DFT results

CHCHCHCC* dissociation to CCHCHCC* + H* at the (100) surface of iridium by harmonic transition-state theory on RPBE//rev-vdW-DF2 → log10 of the rate constant of the forward reaction in s⁻¹ at 200 °C 4.5, log10 of the rate constant of the forward reaction in s⁻¹ at 300 °C 6.2, log10 of the rate constant of the forward reaction in s⁻¹ at 400 °C 7.4, 300 °C reverse rate constant per site at unit coverages, log10(k/s⁻¹) 7.2
reaction MoH2Cp2* → MoH2(cyclo[CCHCHCHCH])(Cp)* + H* on Mo(110) precovered with 11.4 H per nm², periodic surface cell of 1.75 square nanometres by harmonic transition-state theory on optB88-vdW//rev-vdW-DF2 (remark: the same calculation in rev-vdW-DF2 missed its lab check on clean surfaces' barriers; an adsorbate's ring lies on the surface, and has nearly left its metal; an adsorbed state may be short-lived; the barrier may be far too high, as the path may not begin at the reactant's lowest pose; may be too fast, as any rise to the separated fragments isn't counted) → log10 of the rate constant of the forward reaction in s⁻¹ at 200 °C 2.4, log10 of the rate constant of the forward reaction in s⁻¹ at 300 °C 4.3, log10 of the rate constant of the forward reaction in s⁻¹ at 400 °C 5.7
CH2C(O)CHCO* dissociation to CHC(O)CHCO* + H* at the (100) surface of rhodium by harmonic transition-state theory on r2SCAN+rVV10//rev-vdW-DF2 (remark: the same calculation in rev-vdW-DF2 missed its lab check on barriers) → log10 of the rate constant of the forward reaction in s⁻¹ at 200 °C 3.9, log10 of the rate constant of the forward reaction in s⁻¹ at 300 °C 5.6, log10 of the rate constant of the forward reaction in s⁻¹ at 400 °C 6.7, 300 °C reverse rate constant per site at unit coverages, log10(k/s⁻¹) 7.2
reaction Ru(dmbd)(CO)3* → Ru(dmbd)(CO)2* + CO* on Ru(0001) precovered with 7.5 CO per nm², 1.59 nm² cell, dmbd: 2,3-dimethylbutadiene by harmonic transition-state theory on r2SCAN+rVV10//rev-vdW-DF2 (remark: the same calculation in rev-vdW-DF2 missed its lab check on clean surfaces' barriers; may be too fast, as any rise to the separated fragments isn't counted) → log10 of the rate constant of the forward reaction in s⁻¹ at 200 °C 10.9, log10 of the rate constant of the forward reaction in s⁻¹ at 300 °C 11.3, log10 of the rate constant of the forward reaction in s⁻¹ at 400 °C 11.6, log10(reaction probability per collision from the gas) at 300 °C, site blocking by the layer ignored 0.0